DFT results

A neutral Ti vacancy (site 1 of 5) in Ti12InSn3 (Pmmm) (32-atom cell) was studied in PBEsol, where its D(E) averaged from about 0.4 eV below to about 0.4 eV above EF equals 1.435 states/eV per atom.
Neutral titanium on the platinum site in titanium platinum silicide (Ti2PtSi2) (P4/mbm) (30-atom supercell) was studied in r²SCAN, where its D(E) averaged from about 0.4 eV below to about 0.4 eV above EF equals 0.585 states/eV per atom.
intermetallic Co2Pd3Pt5Cu6 (P1) was studied in r²SCAN, where its D(E) averaged from about 0.4 eV below to about 0.4 eV above EF equals 0.695 states/eV per atom, its near-EF spin polarization equals -24.29 % and its largest atomic spin magnetic moment equals 2.154 μB.
Within PBEsol, InAl5Rh2Y6Ge4 (Amm2) is found to have a D(E) averaged from about 0.4 eV below to about 0.4 eV above EF of 0.309 states/eV per atom and a ΔE_mix vs. P-62m Y3RhAl3Ge2 and P-62m Y3RhIn3Ge2 of 0.912 meV per atom.
magnesium silver bismuth selenide (MgAg5Bi2Se8) (I-4m2) (dopants on mutually distant sites) was studied in r2SCAN+SOC, where its D(E) averaged from about 0.4 eV below to about 0.4 eV above EF equals 0.498 states/eV per atom.
A neutral molybdenum vacancy (3-fold site) in niobium molybdenum aluminum carbide (Nb2MoAlC2) (P3m1) (48-atom supercell) was studied in r²SCAN, where its D(E) averaged from about 0.4 eV below to about 0.4 eV above EF equals 0.390 states/eV per atom.
manganese gold selenide (MnAuSe4) (P2/m) was studied in LDA, where its D(E) averaged from about 0.4 eV below to about 0.4 eV above EF equals 0.423 states/eV per atom, its near-EF spin polarization equals -47.46 % and its largest atomic spin magnetic moment equals 2.175 μB.
A neutral boron vacancy (site 2 of 2) in scandium vanadium boride (ScV3B8) (P6/mmm) (48-atom supercell) was studied in HISS, where its D(E) averaged from about 0.4 eV below to about 0.4 eV above EF equals 0.227 states/eV per atom.